Computed values

With rev-vdW-DF2, we obtain for SiH3N(CH3)2 adsorbed on Ni/Si-terminated NiSi(111) precovered with 1.9 dmap per nm² (1.54 nm² cell, dmap: 1-dimethylamino-2-propoxide) (remark: an adsorbed state may be short-lived; the layer has a lower arrangement that the search missed) a net charge of the adsorbed species by Bader analysis of -0.16 e, a Δφ on adsorption of 0.56 eV and a top harmonic vibrational frequency of the adsorbed species of 3040 cm^-1.
Calculations on Si2Cl6 on unpassivated, bare Ni(111) (molecularly adsorbed at 1.20 per nm²) with r2SCAN+rVV10 (remark: at best metastable, as a reacted form is lower in r2SCAN+rVV10) yield a net charge of the adsorbed species by Bader partitioning of -0.07 e, a ΔΦ of -0.73 eV and a magnitude of the net Hirshfeld spin moment on the adsorbate of 0.02 μ_B.
Calculations on CNH adsorbed on Al/Cu-terminated θ-CuAl2(101) with rev-vdW-DF2 yield a net charge of the adsorbed species by Bader analysis of -2.53 e, a work-function difference between the surface with and without the adsorbate, one adsorbate per 1.41 nm² of -0.23 eV and a top harmonic vibrational frequency of the adsorbed species of 3381 cm^-1.
With rev-vdW-DF2, we obtain for IrO(EtCp) adsorbed on Ir(100) (remark: an adsorbate's ring lies on the surface, and has nearly left its metal) a net charge of the adsorbed species by Bader analysis of -0.19 e, a work-function difference between the surface with and without the adsorbate, one adsorbate per 1.19 nm² of -0.65 eV and a top harmonic vibrational frequency of the adsorbed species of 3038 cm^-1.
With rev-vdW-DF2, we obtain for OH adsorbed on Si-terminated IrSi(011) (axes b < a < c) precovered with 5.1 OH per nm² (slab cell with a surface area of 1.57 nm²) (remark: the layer rearranges into a higher form than its reference, and a lower one may exist) a net charge of the adsorbed species by Bader analysis of -0.80 e, a Δφ on adsorption of -0.02 eV and a top harmonic vibrational frequency of the adsorbed species of 3426 cm^-1.
With rev-vdW-DF2, we obtain for MoO2(acac)2 adsorbed on Mo(110) precovered with 4.6 O per nm² (1.75 nm² cell, acac: acetylacetonate) a net charge of the adsorbed species by Bader analysis of -2.36 e, a Δφ on adsorption of -0.82 eV and a top harmonic vibrational frequency of the adsorbed species of 3118 cm^-1.
With rev-vdW-DF2, we obtain for cyclo[CH2CH2CH2CHCHCH] adsorbed on Rh(100) a net charge of the adsorbed species by Bader analysis of -0.03 e, a work-function difference between the surface with and without the adsorbate, one adsorbate per 1.16 nm² of -0.96 eV and a top harmonic vibrational frequency of the adsorbed species of 3022 cm^-1.
Calculations on CoCp2 adsorbed on bare RuAl(110) (coverage 1.00 per nm², intact) with r2SCAN+rVV10 (remark: partly dissociated, with a bond stretched by over 18%; at best metastable, as a reacted form is lower in r2SCAN+rVV10) yield a net charge of the adsorbed species by Bader partitioning of -1.45 e, a ΔΦ of -1.10 eV and a magnitude of the net Hirshfeld spin moment on the adsorbate of 1.02 μ_B.
Calculations on atomic Si adsorbed on Si-terminated TaSi2(10-12) precovered with 11.8 Si per nm² (1.53 nm² cell) with rev-vdW-DF2 (remark: the surface itself rearranges) yield a net charge of the adsorbed species by Bader analysis of -0.04 e, a Δφ on adsorption of -0.09 eV and a top harmonic vibrational frequency of the adsorbed species of 382 cm^-1.
Calculations on Sn(NMe2)4 adsorbed on a free monolayer of WSe2 (molecularly adsorbed at 0.66 per nm²) with r2SCAN+rVV10 yield a net charge of the adsorbed species by Bader partitioning of -0.01 e and a ΔE_vac on adsorption of -0.33 eV.
With rev-vdW-DF2, we obtain for SiH3N(CH3)2 adsorbed on Si-terminated CoSi2(111) precovered with 9.0 Cl per nm² (1.12 nm² cell) (remark: the surface itself rearranges; may include a further rebuilding of the surface) a net charge of the adsorbed species by Bader analysis of 0.17 e, a Δφ on adsorption of -0.58 eV and a top harmonic vibrational frequency of the adsorbed species of 3010 cm^-1.
With rev-vdW-DF2, we obtain for adsorbed AlFI3 on the Al-terminated ZrAl3(110) slab in the D0₂₃ structure (remark: some starts fell apart, so it may be short-lived) a net charge of the adsorbed species by Bader analysis of -0.88 e, a work-function difference between the surface with and without the adsorbate, one adsorbate per 1.47 nm² of 0.39 eV and a top harmonic vibrational frequency of the adsorbed species of 570 cm^-1.